Pa$_{4}$S$_{7}$O (P$\bar{4}$3m, No. 215) was studied in MACE-MPA-0 (machine-learned potential) (remark: doubtful: the cell and its end members may not have kept one structure), where its ΔH$_{mix}$ relative to PaO$_{2}$ (Fm$\bar{3}$m) and PaS$_{2}$ (Fm$\bar{3}$m) equals 139.1 meV per atom.